Simulation summary

Mo3ReS4Se4 (Imm2), W substituting for Mo (next to 4 S and 2 Se), 1 in 6 by DFT (LDA) (remark: doubtful: it includes the strain energy of another functional's geometry) → substitution energy 0.35 eV
(101) tetragonal Hf2PdH2 surface (I4/mmm, No. 139), thickness t = 9.2 Å by DFT-PBEsol → E_vac − EF 3.73 eV
(001) tetragonal Zr4Al surface (I4/m, No. 87), thickness t = 6.4 Å by r2SCAN+rVV10 → E_vac − EF 3.69 eV
monoclinic AuTlBr4 (C2/m, No. 12), atomically thin sheet, 2 layers thick by SG4 → valence band maximum below the vacuum level 6.45 eV
orthorhombic Cu2ZnAl2 (Pmmn, No. 59) by DFT-HSE06 → computed electronic band gap 0.00 eV
triclinic Hf2FeCo3Ni3 (P1, No. 1) by MACE-MPA-0 (machine-learned potential) → V/N 13.0 Å³ per atom
tetragonal InBi (P4/nmm, No. 129), Mn replacing In, 1-in-16 replacement by DFT-HSE06 (remark: doubtful: it relaxed to a cell whose proportions differ from the given one's by over 8%) → DOS within ~0.4 eV of EF 0.327 states/eV per atom, spin polarization ratio near the Fermi energy 2.58 %, total magnetic moment per cell 4.922 Bohr magnetons, maximum atom-resolved spin moment 4.746 Bohr magnetons
Cs2K4IBr5 (Cmmm) by AM05 (remark: doubtful: it includes the strain energy of another functional's geometry) → enthalpy of mixing ΔH_mix from the I4/mmm end members CsK2Br3 and CsK2I3 15.31 meV atom⁻¹
(100) tetragonal Fe2TlS2 surface (I4/mmm, No. 139), thickness t = 5.4 Å by DFT-PBEsol (remark: doubtful) → net magnetic moment μ 0.38 μB per atom
Pd5SnTe2, neutral Pd on the Sn site in a sheet, calculated in a cell of 32 atoms by DFT-HSE06 → DOS within ~0.4 eV of EF 0.399 states/eV per atom
Nb3V2W3 (Cmmm) by rMS-RPBEl → DOS within ~0.4 eV of EF 1.052 states/eV per atom, enthalpy of mixing ΔH_mix from the Cmmm end members V5W3 and Nb5W3 23.28 meV atom⁻¹
monoclinic Ba3Ga2Si4 (C2/m, No. 12), Cu replacing Ga, 1-in-6 replacement by r2SCAN+rVV10 → DOS within ~0.4 eV of EF 0.387 states/eV per atom